The recoil ejection of F from the surface of hydroxylated monoclinic HfO2(001), with 7.6 bridging OH per nm², then modified (added HF: 0.9 per nm²) (kick along the outward normal to the F atom, which has 1 F-Hf bond to the surface and lies 0.08 Å below the highest atom, 1.06 nm² cell at 0 K) was studied in r2SCAN molecular dynamics (remark: not checked against measurements; the fragment may still share charge with the slab where its flight was stopped), where its threshold recoil energy equals 8.28 eV and its recoil threshold energy normalised by the frozen-atom removal energy equals 1.15.

Within r2SCAN molecular dynamics, the recoil ejection of GaCl from the surface of amorphous InGaZnO4 slab, bare before 6.0 HCl per nm² were added (kick along the outward normal to the group GaCl as a whole with ligands that it shared with its neighbours, which has 4 Ga-O and 1 Cl-Zn bonds to the surface and whose Ga lies 3.52 Å below the highest atom, 1.16 nm² cell at 0 K) (remark: not checked against measurements; may be off, as the trajectory didn't conserve energy well; it passes close to another atom; a learned potential made the glass; the threshold for a recoil of one of its atoms alone could be quite different) is found to have a recoil energy threshold for removal of Ga as GaCl2(OH) of 13.9 eV.